Computed values

Calculations on W3Si4 (I4/mmm) with r2SCAN meta-GGA yield an Im ε_inter at ħω = 3 eV of 16 and an Im ε_inter at ħω = 5 eV of 19.